First-principles data

[r2SCANh] La20Ag3AuS32 (space group I-4): calculated band gap including spin-orbit coupling = 2.04 eV, crystal density = 5.40 g/cm^3, energy relative to the most stable decomposition products = 43 meV/atom
[HSEsol] tetragonal ordered Tl3Cd0.125Zn0.875Cl5 (space group I-4m2): calculated band gap including spin-orbit coupling = 3.66 eV, crystal density = 5.78 g/cm^3, energy relative to the most stable decomposition products = 4 meV/atom
[r2SCAN+U] triclinic SnFeMg14Si8O32 (space group P-1): calculated band gap including spin-orbit coupling = 2.57 eV
[r2SCANh] monoclinic ordered Mg0.25Zn0.75Se0.9375S0.0625 (space group Cm): calculated band gap including spin-orbit coupling = 2.69 eV, crystal density = 4.66 g/cm^3, energy relative to the most stable decomposition products = 17 meV/atom
[r2SCANh] monoclinic ordered MgGa2SiAs3.875P0.125 (space group Cm): calculated band gap including spin-orbit coupling = 1.65 eV, crystal density = 4.41 g/cm^3, energy relative to the most stable decomposition products = 16 meV/atom
[HSEsol] triclinic Al15BiAg16Te8Se24 (space group P1): calculated band gap including spin-orbit coupling = 1.79 eV, crystal density = 5.32 g/cm^3, energy relative to the most stable decomposition products = 34 meV/atom
[HSE06] triclinic WTe3O12 (space group P-1): calculated band gap including spin-orbit coupling = 3.58 eV
[HSEsol] Cs16CaHg7I8Br24 (space group Cm): calculated band gap including spin-orbit coupling = 3.42 eV, crystal density = 4.47 g/cm^3, energy relative to the most stable decomposition products = 21 meV/atom
[HSE06+D3] cubic N8H32TiTe3Br24 (space group Pm-3m): calculated band gap including spin-orbit coupling = 2.18 eV, crystal density = 3.57 g/cm^3, energy relative to the most stable decomposition products = -3 meV/atom
[r2SCANh] tetragonal ordered MgGa2Sn0.75Si0.25N4 (space group I-4m2): calculated band gap including spin-orbit coupling = 2.72 eV, crystal density = 5.44 g/cm^3, energy relative to the most stable decomposition products = 56 meV/atom
[r2SCANh] tetragonal Cu16BiP15N32 (space group I-4): calculated band gap including spin-orbit coupling = 1.32 eV, crystal density = 5.66 g/cm^3, energy relative to the most stable decomposition products = 85 meV/atom
[r2SCANh] CaHg7Zn24S32 (space group Cm): calculated band gap including spin-orbit coupling = 2.49 eV, crystal density = 4.97 g/cm^3, energy relative to the most stable decomposition products = 27 meV/atom